Calculated properties

crystal  space group  case  theory  remark  result
non-crystalline HfO2 layer over a non-crystalline SiO2 underlayer  -  Si atom (bonded to 1 H at 1.49 Å and 3 O at 1.60 to 1.63 Å; bonded to the added H; 1.3 Å into the amorphous SiO2 from the interface) at an O vacancy with added H (charge +1; at the interface) in a stack  HSE06 ΔSCF  atoms' shifts narrowly missed their lab check; one small model of the interface; the frozen core made Si's shifts 12% too large in test molecules  core-level Si 2p binding-energy shift (relative to the same atom without the defect) 0.68 eV
3C-silicon carbide  -  Ni_Si center, in the q = +2 charge state  HSE06 (partly with r²SCAN force constants) + T-matrix  not checked against measurements; the defect's scattering is probably a little low; a charged defect's resonance can depend on the cell's size; from a small supercell, whose images affect the defect strongly  lowest resonant phonon-scattering frequency (sharp or broad, from the scattering phase shifts) 6.3 THz
α-cristobalite SiO2(101) with 4.9 single silanols per nm²  -  band of the rock of CH3 bonded to Si (mixed with the antisymmetric Si-C stretch of CH3 bonded to Si; the 2nd highest in wavenumber of 3 such; 2 modes per cell) at the reacting site before the step O-SiMe3* + HfCl4 → O-HfCl3* + SiMe3Cl (earlier: SiMe3(NMe2) binds at O-H and loses NMe2 as HNMe2), 1.6 nm² cell  rev-vdW-DF2  such values missed their lab check in r2SCAN+rVV10  harmonic wavenumber (intensity-weighted mean) 748 cm-1
gas-phase protolysis Ni(EtCp)2 + HCl → Ni(EtCp)Cl + EtCpH  -  EtCpH: 1-ethylcyclopentadiene  ωB97M-V on a saddle from the learned potential OrbMol-v2  not checked against measurements; DFT didn't confirm this saddle  transition-state electronic energy relative to the separated reactants (triplet path) 48.2 kJ/mol
β-phase Si3N4 (0001) surface with areal densities of 6.0 NH2/nm² and 6.0 NH/nm²  -  band of the antisymmetric Mo-F stretch of F bonded to Mo (mixed with the torsion of NH2 bonded to Si; one mode per cell) at the reacting site after the step N-MoF5* + NH3 → N-MoF4(NH2)* + HF (earlier: MoF6 binds at N-H and loses F as HF; one surface proton had also moved), lateral cell size 1.5 nm²  rev-vdW-DF2  not checked against measurements; the product may have lower forms; less sure, as it couples to atoms that were held  infrared intensity (per cell, field normal to the surface) 1.5 km/mol
amorphous In-Ga oxide (In:Ga = 3:1)  -  In atom (bonded to 5 O; 3.47 Å from the defect) at an O vacancy (charge 0; the missing O was bonded to 4 In; nearest metals In at 1.7 Å, In at 2.3 Å, In at 2.6 Å, In at 2.7 Å and Ga at 2.9 Å)  r²SCAN  not checked against measurements; a learned potential made the glass; it may ionize in a larger cell; with the core hole its sign may differ  initial-state In 1s binding-energy shift (relative to its element's mean in the defect-free film) -0.43 eV; initial-state In 1s binding-energy shift (relative to the same atom without the defect) -0.06 eV
hydroxylated (-111) surface of monoclinic HfO2 with 2.3 terminal OH/nm² and 2.3 bridging OH/nm²  -  band of the Hf-O stretch of OH bonded to two Hf (mixed with the bend of OH bonded to two Hf; 2 modes per cell) at the reacting site after the step O-H* + TaCl5 → O-TaCl4* + HCl, lateral cell size 1.3 nm²  rev-vdW-DF2  not checked against measurements; the product may have lower forms; less sure, as it couples to atoms that were held  infrared intensity (per cell, field normal to the surface) 26 km/mol
HCl + Ge(OH)2(GeH3)(OGeH3) reaction yielding GeH3(OH) + GeCl(OH)2(GeH3) in water  -  1 M undissociated species in pure water, implicit solvent only  ωB97M-V/SMD//B3LYP-D4  checked against only a few measurements  Gibbs energy of reaction at 25 °C -40.4 kJ/mol; electronic energy of reaction -41.4 kJ/mol
cubic Y2O3  Ia-3  Cl on O's site, net spin 0 μB at charge +1 and 1 μB at charge 0  HISS + one-dimensional multiphonon theory with HSE06 coupling  from an extrapolated curve; near or past the s-wave limit, so it only shows fast capture; such values missed their lab check badly, and real capture can be far faster  direct multiphonon capture cross-section at 300 K (electron capture at charge +1) 1.9e-13 cm²
cubic diamond (carbon)  -  Sb_C center, charge 0, spin 1/2, about C3v symmetry, nucleus: C with 4 C at 1.54 to 1.55 Å, 6.13 Å from the atom with the most spin  r²SCAN on HSE06 geometries  the cell is far too small for this state; in a test radical the isotropic part was over 25% off the all-electron value  isotropic ¹³C hyperfine coupling a 37.9 MHz; axial ¹³C hyperfine coupling b (A∥ = a + 2b) 0.02 MHz
a single Ga adatom on Si(111), with one H on each top Si atom  -  -  PBEsol  the same calculation in r2SCAN+rVV10 missed its lab check on metal adatoms  adsorption energy from the free atom (negative if bound) -1.262 eV
θ-aluminum oxide  C2/m, #12  F_O–V_O complex, charge 0, spin 1/2, on the O site with 3 Al at a mean 1.83 Å and the O site with 3 Al at a mean 1.79 Å, about C1 symmetry, nucleus: O with 4 Al at 1.79 to 2.04 Å, 3.06 Å from the atom with the most spin  HSE06  -  net p spin on the atom (in its PAW sphere) 0.027 electrons